First-principles data

formula, case, theory, remark, segregation energy from a substitutional site in bulk RhAl (negative if bound) (most stable site) [eV]
magnesium atom replacing aluminum at the Σ3 [1-10](112) symmetric tilt grain boundary in RhAl of CsCl type, 1 solute atom per 0.87 nm², r2SCAN meta-GGA, not checked against measurements, 0.08